beta-trisilicon tetranitride, vanadium replacing Si, charge 0, spin 1/2, about Cs symmetry, nucleus: N with 3 Si at 1.73 to 1.74 Å, 4.22 Å from the atom with the most spin, mean of 2 alike
functional: hybrid DFT (HSE06)
¹⁴N isotropic hyperfine coupling constant: 0.72 MHz
axial part b of the ¹⁴N hyperfine interaction (A∥ = a_iso + 2b): 0.12 MHz
¹⁴N NQCC: -2.33 MHz
quadrupolar asymmetry parameter ηQ: 0.14
N↑ − N↓ in the atom's Voronoi cell: 0.001 electrons

Mn-doped Si3Ge (P-4m2, 6.25% of Ge sites substituted, 7.5×10²⁰ cm⁻³), ordered alloy, neutral dopants in a periodic supercell, undoped r2SCAN lattice parameters, without SOC
functional: HSE06 on r2SCAN geometries
remark: not checked against measurements; its carriers are neither clearly free nor bound
change in CBM energy due to doping, with the host atom cores as reference: 0.062 eV
Bloch spectral weight of the CB edge: 75 %
Mn contribution to the conduction band minimum: 7.4 %

cobalt monosilicide in P213, freestanding 0.76 nm thick membrane with (111) surface orientation, made, 12-layer film with dissimilar terminations: Co on top, cut 0.71 Å above the Si layer below it, 3 O/nm² adsorbed as an ordered layer on the top surface
functional: PBEsol on rescaled r2SCAN geometries
remark: not checked against measurements
energy of adsorption per oxygen atom from 1/2 O2, negative when bound, neglecting zero-point vibrations: -3.25 eV

substitutional Pb solute at the (221)[1-10] Σ9 symmetric tilt grain boundary of fcc Al, GB coverage of one Pb atom per 0.48 nm², uniaxial strain along the GB normal at 0 K with no lateral strain, 80-site bicrystal supercell, shortest dimension 5.6 Å, 14 Å between GBs, zero strain at the solute-free bicrystal length, positive in tension
functional: RPBE
tensile stress at 16.5% strain: 4.3 GPa

gas-phase oxidative addition Ru(cod)(CO)2 + CH3CH2I → Ru(C2H5)(cod)I(CO)2, cod: 1,5-cyclooctadiene
functional: PW6B95-D3(BJ)//ωB97X-D3(BJ)
remark: the same calculation in ωB97M-V missed its lab check on activation energies; backside and radical paths weren't searched
activation enthalpy ΔH‡ at 298 K for the singlet pathway from isolated reactants: 57.0 kJ mol⁻¹

the reaction chd* → cyclo[CH2CHCHCHCHCH]* + H* on Ru(0001) precovered with 11.8 H per nm², 1.02 nm² cell, chd: 1,3-cyclohexadiene
functional: RPBE//rev-vdW-DF2
reaction barrier measured from the adsorbed reactant: 0.40 eV
TS energy shift, covered minus clean surface, gas-referenced: 1.08 eV

otherwise bare Si(001)-2×1, band of the Si-H stretch of SiH bonded to three Si (one mode per cell) at the reacting site before the step Br* + H* → HBr(g) (at the two atoms of one dimer (Si-Br and Si-H)), slab model with a cell area of 2.4 nm²
functional: DFT (PBEsol)
average bond length for the stretching mode: 1.504 Å

amorphous In-Ga oxide (In:Ga = 2:1), In atom (bonded to 4 O at 1.99 to 2.20 Å), defect-free, quenched sample 5
functional: DFT (r2SCAN)
remark: such values missed their lab check, which had only other elements; a learned potential made the glass
QCC C_Q for In-115: -348 MHz
ηQ: 0.55

bare Co(0001) surface, W atom (bonded to 5 Cl, and to 4 Co of the surface) of intact adsorbed WCl5, adsorption density 1.19 nm⁻²
functional: r2SCAN+rVV10
min. W-Cl bond distance: 2.34 Å
largest bonded W–Cl distance: 2.52 Å
smallest r(W–Co) to a substrate atom: 2.44 Å
distance from W to the farthest surface Co atom bonded to it: 3.01 Å
vertical distance above the highest heavy atom of the adsorbate-free surface: 2.1 Å

Mo5Si3 in I4/mcm, W5Si3-type structure, in shear on (110) along [1-11], other stresses relaxed
functional: DFT (r2SCAN)
lowest Christoffel eigenvalue ρv² over all propagation directions at 21% shear strain: 30.7 GPa

baddeleyite (zirconium oxide), C_O-Mg_Zr complex, charge 0, spin 1, on the O site with 3 Zr at a mean 2.09 Å, about C1 symmetry, nucleus: O with 3 Zr at 2.15 to 2.21 Å and 1 Mg at 2.27 Å, 2.7 Å from the atom with the most spin
functional: DD-PBE0 on HSE06 geometries
¹⁷O A_iso: -9.07 MHz
uniaxial hyperfine constant b of the oxygen-17 nucleus (A∥ = a + 2b): -2.28 MHz
CQ(¹⁷O): 0.89 MHz
N↑ − N↓ in the atom's Voronoi cell: 0.038 electrons

Zn at the Σ7(111) twist GB in fcc Cu, substitutional at the most open Cu site, one solute per 1.16 nm²
functional: DFT (r2SCAN)
remark: this method missed its lab check
E_seg relative to a substitutional site in bulk Cu (negative if bound): -0.06 eV

bixbyite yttrium(III) oxide, Hf_Y defect, Y site, CN = 6 (O), d_avg = 2.28 Å, M = 1 μB (q = 0), 0 μB (q = -1), metastable at q = -1
functional: DFT (r2SCAN)
remark: one charge would lose its carrier to a band; the host itself traps this carrier about as well; this method missed its lab check
ε(-/0) − Ev: 4.84 eV
Ec − ε(-/0): -0.17 eV

amorphous Si40O40N18C10H14 cell representing SiOCN with 11 at.% H, reaction Si-N + CH3OH → Si-OCH3 + H-N of one molecule with one Si-N bond, for cleavage of one typical 1.78 Å bond between the Si under attack (bound to 1 O, 2 N, 1 C) and the departing N (bound to 3 Si, at 109° and 126° to that bond)
functional: PBE0-D3(BJ) on r2SCAN+rVV10 geometries
remark: the glass is a bond-switching model; the attacked bond doesn't fully break; a higher saddle may lie on the way
computed zone-centre energy gap of the cell at the reaction's saddle point: 6.22 eV

cation-codoped polar orthorhombic HfO2 containing La (6.25% of cation sites) and Ta (6.25% of cation sites), Hf28La2Ta2O64 SQS supercell, one configuration, matched to the polar phase's (001) plane at -2% biaxial strain, own lowest-energy orientation
functional: r2SCAN+rVV10
effective coordination number around O: 3.3
mean bond length around O: 2.128 Å

one Cl atom on free-standing monolayer 1H-WSe2 with one Se vacancy in the upper face, where it lands from above
functional: RPBE-D3(0) on r2SCAN+rVV10 geometries
total spin moment Ms: 1 μB

aqueous half-reaction [WO2Cl2(OH)2]²⁻ + e⁻ ⇌ [WO3Cl2]³⁻ + H2O
functional: r2SCAN-D4/SMD//B3LYP-D4 with no outer waters and a literature proton hydration energy
remark: the same calculation in ωB97M-V/SMD missed its lab check; the method's mean absolute error on like measurements is 0.26 V
standard reduction potential vs. SHE: -2.69 V

gas-phase dissociation P(iPr)3⁺ → P(iPr)2⁺ + iPr
functional: ωB97M-V//ωB97X-D3(BJ)
remark: not checked against measurements
D(0 K): 2.55 eV

F-43m ZnTe host with nitrogen incorporated at 3.12% of the tellurium lattice positions (5.6×10²⁰ cm⁻³), ordered doping with neutral centers, lattice parameters constrained to undoped r2SCAN+rVV10 values, excluding spin-orbit coupling
functional: LAK on r2SCAN geometries
remark: not checked against measurements
depth of the Fermi level below the VBM: 0.139 eV
conduction band edge energy measured from the Fermi level: 1.765 eV

gas-phase ligand exchange Cu(acac)2 + SiH(CH3)3 → CuH(acac) + Si(CH3)3(OC(CH3)(CHC(CH3)(O))), acac: acetylacetonate
functional: PW6B95-D3(BJ)//ωB97X-D3(BJ)
remark: not checked against measurements; the saddle lies below the separated products
activation enthalpy ΔH‡ at 298 K for the doublet pathway from isolated reactants: 86.2 kJ mol⁻¹

amorphous multicomponent oxide with In, Ga and Zn cations in a mole ratio of 3:2:1, O atom (bonded to 2 In and 1 Zn; to 2 In and 2 Zn without the defect; 3.17 Å from the defect) at an O vacancy (charge +2; the missing O was bonded to 1 In, 1 Ga and 2 Zn; nearest metals Ga at 2.3 Å, Zn at 2.3 Å, Zn at 2.5 Å, In at 2.6 Å and Zn at 3.1 Å)
functional: DFT (r2SCAN)
remark: such values missed their lab check; a learned potential made the glass
¹⁷O quadrupole coupling C_Q (eQV_zz/h): 5.12 MHz
ηQ: 0.21

one S atom on free-standing graphene with a four-atom hole (one C and its three neighbours)
functional: HSE06-D3(BJ) on r2SCAN+rVV10 geometries
remark: barely checked against measurements
binding energy Eb at the lowest-energy site (with respect to the isolated atom, positive for binding): 5.25 eV
ΔE_trap at the deepest site (relative to a pristine-sheet adatom, negative if trapped): -4.72 eV

wurtzite aluminium nitride, Mn_Al defect, charge 0, spin 2, about C3v symmetry, nucleus: Al with 4 N at 1.88 to 1.91 Å, 3.09 Å from the atom with the most spin, mean of 3 alike
functional: PBEsol on HSE06 geometries
remark: the isotropic part lacks core polarization
isotropic ²⁷Al HFCC: 6.20 MHz
²⁷Al dipolar hyperfine coupling b (A∥ = a_iso + 2b): 0.80 MHz

fluorine-on-oxygen substitutional defect in amorphous indium-gallium-zinc oxide (In:Ga:Zn molar ratio of 4:2:3), oxygen site, original nearest neighbors: Ga 1.80 Å, Zn 1.89 Å, In 2.14 Å
functional: hybrid DFT (HSE06)
remark: a learned potential made the glass; not checked against measurements; one site in one model
Fermi level, counted upwards from the conduction band minimum, at which the ion takes two electrons and parts into a neutral O vacancy and a distant ion (charge +1): 0.56 eV

wurtzite gallium(III) nitride in P63mc, Ca_Ga-S_N complex, charge +1, spin 1/2, about Cs symmetry, nucleus: S with 3 Ga at 2.23 to 2.24 Å and 1 Ca at 2.53 Å, part of the defect, 3.55 Å from the atom with the most spin
functional: DD-PBE0 on HSE06 geometries
remark: the isotropic part lacks core polarization
A_iso(³³S): -0.44 MHz
uniaxial hyperfine constant (A∥ − a)/2 of sulfur-33: 0.67 MHz

hydroxyl-covered hexagonal La2O3(0001) bearing 10.0 OH groups per square nanometer, surface O atom (bonded to H and 2 La; accepting an H bond from O; 0.2 Å above the adsorbate-free surface's top heavy atom) beside intact adsorbed HCOOH, adsorption density 0.83 nm⁻²
functional: r2SCAN ΔSCF on r2SCAN+rVV10 geometries
remark: its lab check passed, but had no case like this; one of several forms of this termination; the surface is metastable, as it has a lower form; the substrate's O line converged slowly; at best metastable, as a reacted form is lower; a bond of the surface opens
initial-state contribution to the substrate-referenced oxygen 1s binding-energy shift: 0.99 eV

perovskite BaTiO3:Sr,Hf (6 Sr_Ba + 6 Hf_Ti per 8 f.u.), one SQS realization, σ = 0, space group Cc
functional: r2SCAN+rVV10
remark: not checked against measurements
effective number of nearest neighbors around Sr: 9.7
largest strontium shift from the ideal position: 0.15 Å
mean bond distance around Hf: 2.072 Å
shortest Hf bond length: 2.042 Å
effective number of nearest neighbors around Hf: 6
largest hafnium shift from the ideal position: 0.04 Å

the reaction CH2CHCC* → CHCHCC* + H* on Al-terminated Ni2Al3(10-11)
functional: optB88-vdW//rev-vdW-DF2
remark: the same calculation in rev-vdW-DF2 missed its lab check
reaction barrier measured from the adsorbed reactant: 1.33 eV

reaction in which ClO⁻ in water oxidizes the silicon–silicon bond of the Si model cluster SiH(SiH3)(OH)-SiH3, 3 additional explicit water molecules, 1 M etchant, stepwise oxidation, alternative to the lowest pathway found
functional: PBE0-D3(BJ)/SMD//B3LYP-D4
remark: this method missed its lab check; only the oxidant's O transfer was searched, and its Cl transfer may be much faster
Gibbs free energy of activation ΔG‡ at 25 °C for the greatest climb from the reactants or any previously reached minimum: 41.3 kJ mol⁻¹

bare (111) slab of bixbyite-phase In2O3, surface O atom (bonded to 2 In, and to O of the adsorbate; 0.2 Å above the adsorbate-free surface's top heavy atom) beside adsorbed atomic O, adsorption density 0.56 nm⁻²
functional: PBEsol ΔSCF on r2SCAN+rVV10 geometries
remark: a bond of the surface opens
BE(O 1s) relative to E_vac of the surface prior to adsorption (single-line experimental calibration): 536.40 eV
O 1s core-level shift with respect to the substrate line: 1.30 eV

amorphous ZnSnO3, reaction Zn-O + NH3 → Zn-NH2 + H-O of one molecule with one Zn-O bond, at one 1.91 Å bond picked as typical, with the attacked Zn bonded to 4 O, and the leaving O to 2 Zn and 1 Sn at angles of 103° and 117° to the bond
functional: r2SCAN+rVV10
remark: a learned potential made the glass
computed zone-centre energy gap of the cell prior to the molecule's arrival: 1.22 eV
computed Eg (supercell, Γ, pre-reaction complex): 1.21 eV
computed zone-centre energy gap of the cell at the reaction's saddle point: 1.22 eV
computed Eg(Γ) of the product cell: 1.22 eV

a-SiOₓ, x = 1.75, with a single Ga interstitial, charge state 0, averaged over the lowest-energy site in each cell
functional: DFT (r2SCAN)
remark: the glass is a bond-switching model
total magnetization: 1 μB